Computed values

[r2SCAN] carbon in #227, tensile axis ∥ [211], all other σij = 0: shortest interatomic distance d(C–C) at the highest stress for pairs that were neighbours before straining = 1.53 Å, largest separation of initially neighboring carbon atoms at the highest stress reached = 1.76 Å